DFT results

Within Meep, on r2SCAN+rVV10 with the gap of HSE06, ErKTe2 in R-3m, rhombohedral is found to have a wire-grid extinction ratio at 193 nm of 30.3 dB and a wire-grid transmittance at 193 nm of 27 %.

Within r2SCAN+rVV10, In4Se3S in Cm, monoclinic (temperature: 300) is found to have a lattice thermal conductivity along c at 300 K by the Boltzmann equation in r2SCAN of 9.39 W/(m K).

Within r2SCANh, antiperovskite Ca3BiN in Pm-3m is found to have a static dielectric constant of 22.6.

Within DFT-HSE06, Mg2TeSe in R3m is found to have a volume of 29.9 Å³/atom.

InZnSc in P-62m, hexagonal was studied in DFT-r2SCAN, where its volume equals 19.7 Å³/atom.

GeSb3Se6 in R3, rhombohedral was studied in vdW-DF-cx, where its formation energy equals -0.13 eV/atom.

Within r2SCAN+rVV10, Nb2CuTe4 in P2_1/m, monoclinic is found to have a formation energy of -0.45 eV/atom.

Within DFT-r2SCAN, Ga6Fe6Hf in Immm, orthorhombic is found to have a bulk modulus of 137 GPa.

Within DFT-HSE06, Bi4CaO9 in Cmc2_1, orthorhombic is found to have a computed least direct gap of 1.20 eV and a computed band gap with spin-orbit coupling of 1.19 eV.

Sc3LiS4 in Cmmm, orthorhombic was studied in DFT-r2SCAN, where its bulk modulus equals 87 GPa.

BeGeP2 in I-42d, tetragonal was studied in DFT-HSE06, where its magnetic moment equals 0.00 μB/atom.

Pb(OH)I in Pnma was studied in DFT-r2SCAN, where its density-of-states mass of the electrons equals 1.31 mₑ, its density-of-states mass of the holes equals 2.72 mₑ, its electrons' least distance to the next band, among the states near their edge equals 0.00 eV, its electron mass in the lightest direction equals 0.38 mₑ, its electron mass in the heaviest direction equals 2.82 mₑ and its distance from the electrons' edge to the other spin's equals 0.00 eV.

Nb2Ta6Ti in P-3m1, trigonal was studied in Ziman's formula (on r2SCAN's electron-phonon coupling, with PBEsol's spin-orbit correction), where its rise of the phonon-limited resistivity with temperature at 300 K in r2SCAN, with any correction for spin-orbit coupling equals 0.352 % per K.

Within DFT-HSE06, SnCdCu2TeSe3 in Cm, monoclinic is found to have a volume of 26.2 Å³/atom.

Within r2SCAN+rVV10, Pd4Li3 in R-3, rhombohedral is found to have a magnetic moment of 0.00 μB/atom.

Within DFT-r2SCAN, the (140) face of Pt8Y2B in Amm2, orthorhombic is found to have a work function of 4.59 eV.